Computed values

SevenNet-0 (machine-learned potential) predicts that the (11-20) Pb2Cd2SnSe5 surface (space group R-3m) (4.2 Å film) has a specific surface energy of 0.10 J/m2.

LDA predicts that Nb2WSi6 (space group C222) has a density of states within about 0.4 eV of the Fermi energy of 0.309 states/eV per atom.

r²SCAN+D3(BJ)-ATM predicts that a neutral vacancy on the O sublattice (V_O) in MgLa2MoO6 (space group R-3) (30-atom cell) has a total magnetization of the cell of 8 μB and a largest local spin magnetic moment μ_spin of 1.798 μB.

EAM (force field) gives the (110) surface of AgAl3 (space group P4/nmm) (8.1 Å film) a specific surface energy of 0.97 J/m2.

r²SCAN+SOC gives the (100) Pd4Au2Cu5 surface (space group C2/m) (12.8 Å film) a work function of 4.69 eV.

r2SCAN predicts that a neutral vacancy on the Ti sublattice (V_Ti) in TiNbCo5Al (space group P4/mmm) (32-atom cell) has an average nearest-neighbor outward relaxation at the defect site of -0.016 angstrom and a maximum host-atom displacement Δr_max of 0.113 angstrom.

PET-OMat-S (machine-learned potential) predicts that the (110) trivanadium tetrasulfide surface (space group C2/m) (6.1 Å film) (remark: not the ground state) has a specific surface energy of 0.84 J/m2.

HSE06 predicts that a slab cut parallel to the (101) plane of Ta5Nb2 (about 10 Å thick ({710} on the underlying cubic axes)) has a computed band gap of 0.00 eV.

PBEsol gives RuIr2NiAl4 (space group P4mm) an elastic stiffness c33 of 382.1 GPa, an elastic stiffness c44 of 129.6 GPa, a Poisson's ratio (Voigt–Reuss–Hill average) of 0.263, a v_L (polycrystal) of 6.067 km s⁻¹, a transverse elastic wave velocity in the polycrystal of 3.441 km s⁻¹ and a θ_D from elastic constants of 485.5 K.

r²SCANh gives a neutral native Sn interstitial (Sn_i) in SrMnSn (space group P4/nmm) (24-atom cell) a computed largest energy gap near the Fermi level of 0.272 eV, a computed occupied-unoccupied gap of 0.272 eV, a total magnetization of the cell of 0.000 μB and a largest local spin magnetic moment μ_spin of 4.454 μB.

PET-MAD-S 1.6 (machine-learned potential) gives the (100) surface of Ra2MgF6 (space group I4/mmm) (4.1 Å film) a specific surface energy of 0.54 J/m2.

M06-SX predicts that CsRb3RhO4 (space group Cm) has a computed band gap of 2.86 eV.

PBEsol predicts that Cs4Na2Li2Te3Se (space group Fmm2) has a v_L (polycrystal) of 2.636 km s⁻¹, a transverse elastic wave velocity in the polycrystal of 1.436 km s⁻¹ and a θ_D from elastic constants of 145.4 K.

HSE06 predicts that the (100) Y5InSe4 surface (space group I4/m) (9.2 Å film) has a work function of 2.95 eV.

PBEsol+DMFT predicts that the (100) RhCuSe4 surface (space group P2/m) (4.8 Å film) has a largest long-lived d-shell local moment in the paramagnetic state of 0.030 μB, a maximum instantaneous local moment of a d shell of 1.234 μB and a mass enhancement factor of 1.023.

HSEsol predicts that the (100) Ag3Zn4Al4 surface (space group P-1) (9.4 Å film) has a density of states within about 0.2 eV of the Fermi energy of 0.279 states/eV per atom.

HSE06 gives Tl2Ga2S3Se (space group Pm) a volume per atom of 24.5 A^3/atom.

HSE06 predicts that Pt2Ni3Si2 (space group C2/m) has a volume per atom of 12.3 A^3/atom.

PBEsol+D3(BJ)-ATM predicts that the (0001) surface of Cu3Si (space group P63/mmc) (6.1 Å film) has a specific surface energy of 2.01 J/m2.

r2SCAN predicts that a neutral Pt-on-Nb antisite in NbPt6Sn (space group P4/mmm) (32-atom cell) has an average nearest-neighbor outward relaxation at the defect site of 0.051 angstrom and a maximum host-atom displacement Δr_max of 0.057 angstrom.

r2SCAN predicts that the (110) BaSrPdAg surface (space group F-43m) (10.8 Å film) has a computed band gap of 0.00 eV.

r2SCAN gives SnSTe (space group I41md) a density of states within about 0.4 eV of the Fermi energy of 0.318 states/eV per atom.

rMS-RPBEl predicts that Nb2PtPd9 (space group P4/mmm) has a density of states within about 0.4 eV of the Fermi energy of 0.479 states/eV per atom.

PBEsol gives the (100) Ti2Co surface (space group I4/mmm) (11.8 Å film) a work function of 3.85 eV.

HSEsol predicts that substitutional Fe on the Ge site (Fe_Ge) in Ti2GeO6 (space group C2/c) (1 in 4) has a computed largest energy gap near the Fermi level of 2.757 eV, a computed occupied-unoccupied gap of 2.757 eV, a total magnetization of the cell of 4 μB and a largest local spin magnetic moment μ_spin of 3.101 μB.

HSE06 gives the (100) Hf2NiZnN surface (space group P4/nmm) (11.9 Å film) a work function of 3.74 eV.

r2SCAN predicts that substitutional In on the Pb site (In_Pb) (site 2 of 3) in Pb6CdTe7 (space group I4/mmm) (1 in 12) has an a-axis length of 4.558 angstrom, a c lattice constant of 45.28 angstrom, a mean dopant-site bond length (CN = 6) of 3.227 angstrom and a lattice volume change on a per-atom basis of -0.928 %.

LDA gives Sc2SiTe (space group R-3m) (remark: doubtful: it includes the strain energy of another functional's geometry) a formation energy from the elements of -1.01 eV/atom.

HSE06 predicts that Al4SeS3Te2 (space group Cm) has a formation energy from the elements of -0.97 eV/atom.

LDA predicts that the (100) ordered Sr0.2Ca0.8S surface (space group C2/m) (11.6 Å film) has a CBM depth below vacuum of 3.34 eV.

PET-OMAD-S (machine-learned potential) gives Sr2AuN (space group R-3m) (remark: without LO-TO splitting) a maximum zone-center phonon frequency (no LO-TO splitting) of 377 cm⁻¹.

SOGGA11 predicts that a neutral vacancy on the Ge sublattice (V_Ge) (site 1 of 6) in Ge6SiC (space group R3m) (32-atom cell, from the pure elements) (remark: doubtful: it includes the strain energy of another functional's geometry) has an energy of formation of 1.88 eV.